Calculated properties

formula  space group  case  theory  remark  result
the second intermediate in the aqueous cleavage of the Si-N bond of Si(NH2)(OH)2-NHSiH3 (a cluster model of silicon nitride) by HO2⁻ (keeping its O-O bond)  -  3 further explicit waters, etchant at 1 mol/L, associative path; at this point: adduct  ωB97M-V/SMD//B3LYP-D4  -  Wiberg bond index of the Si–N bond to the leaving group 0.34; IAO-derived charge of the silicon center 1.79 e; intrinsic atomic orbital (IAO) charge of the departing nitrogen -0.94 e
thermal MoSi$_{2}$ ALD (MoCl$_{4}$ → SiH$_{4}$) on the Si-terminated (10-11) face of hexagonal-phase MoSi$_{2}$  -  doses: 10 Pa for 2 s then 100 Pa for 10 s, with 5 s purges  a mean-field microkinetic model on r2SCAN+rVV10//rev-vdW-DF2 (worse than guessing on published processes)  this model missed its lab check; some by-products' volatility is assumed; saturation is unsure, as dense layers rebuild the surface; no growth of MoSi2; that may be false, as this functional puts deposition too far uphill  net growth per cycle of molybdenum at a deposition temperature of 100 °C 0.00 atoms/nm²; net growth per cycle of silicon at a deposition temperature of 100 °C 0.00 atoms/nm²
second intermediate in the aqueous cleavage of the Si-O bond of Si(NH2)3-OSiH3 (a cluster model of silicon oxynitride) by HF with H3PO4  -  3 further explicit waters, etchant at 1 mol/L, its parts already together, associative path; at this point: adduct  B3LYP-D4/C-PCM  -  internuclear distance of the scissile Si–O bond to the leaving group 1.633 Å; new-bond length d(Si–F) 1.637 Å; angle between the newly bound group and the leaving group at the reaction center 116 °
α-Al$_{2}$O$_{3}$  R-3c, rhombohedral  La$_{\mathrm{Al}}$–C$_{\mathrm{O}}$ complex, charge -1, spin 1/2, about C1 symmetry, nucleus: C with 3 Al at 1.89 to 1.96 Å and 1 La at 2.32 Å, part of the defect and with the most spin  r2SCAN on HSE06 geometries  in a test radical the isotropic part was over 25% off the all-electron value  ¹³C Fermi contact term a 93.1 MHz; b(¹³C) (where A∥ = a + 2b) 66.4 MHz